Simulation summary

According to r2SCAN+U, O6Ra2TaTi (I4/mmm, No. 139) has a d_NN(Ta–O) of 2.00 Å, a d_NN(Ti–O) of 2.01 Å and a d_NN(Ra–O) of 2.91 Å.
At the r²SCAN level, Cl5O6Si2Y3 (C2/m, No. 12) shows a calculated minimum direct energy gap of 5.22 eV.
According to r²SCAN, F4Sn (I4_1/a, No. 88) has a bulk modulus of 69 GPa.
At the r²SCAN level, AgAlBaGe2 (I-4m2, No. 119) shows a V/N of 22.7 Å3/atom.
At the r²SCAN level, AlRhZnZr (F-43m, No. 216) shows a Zr 4d contribution to N(E_F) in states per eV per Zr atom of 0.50, a Rh 4d contribution to N(E_F) in states per eV per Rh atom of 0.30, a Zn 3d contribution to N(E_F) in states per eV per Zn atom of 0.015 and an Al 3p contribution to N(E_F) in states per eV per Al atom of 0.18.
According to r²SCAN, SrAg4Sb2 (R-3m) has a volume-specific absorption cross-section σ_abs/V of a small sphere in H₂O (400–700 nm) of 12 μm²/μm³ and a volume-specific absorption cross-section σ_abs/V of a small sphere in H₂O (700–1350 nm) of 1.6 μm²/μm³.
At the r²SCAN level, Cr2Zr (Cmcm, No. 63) shows an average Bader volume of Zr of 16.2 Å3 and an average Bader volume of Cr of 16.9 Å3.
At the r2SCAN+rVV10 level, Ba3SrPd (Pmn21) shows a magnetization of 0.014 T and a Fermi-level spin polarization of -12 %.
According to r2SCAN+rVV10, Sb2Se4Sr (Cmcm, No. 63) has an average Bader volume of Sr of 19.9 Å3, an average Bader volume of Sb of 21.9 Å3 and an average Bader volume of Se of 32.7 Å3.
At the r²SCAN level, B14Ho4Ni (P4/mnc, No. 128) shows a number of 5d electrons per holmium atom in filled states of 2.0, a holmium 5d band centre (filled states only, Fermi level at zero) of -3.98 eV, a number of 3d electrons per nickel atom in filled states of 8.7, a nickel 3d band centre (filled states only, Fermi level at zero) of -3.04 eV, a number of 2p electrons per boron atom in filled states of 2.5 and a boron 2p band centre (filled states only, Fermi level at zero) of -4.79 eV.
At the r²SCAN level, CuSc3Te2Y3 (P-62m, No. 189) shows an imaginary part of the interband dielectric function at 3 eV of 9.9 and an imaginary part of the interband dielectric function at 5 eV of 6.1.
According to r²SCAN, Rh3Sc (Pm-3m, No. 221) has a d_NN(Sc–Rh) of 2.75 Å.